Task: estimate the DD-RSH-CAM with spin-orbit coupling result for SrBNCl2 (space group P3m1).
Answer: computed band gap 6.8 eV

Q: What does HSE06 hybrid DFT give for Sc2O2S (space group P63/mmc)?
A: The computed band gap is 3.2 eV.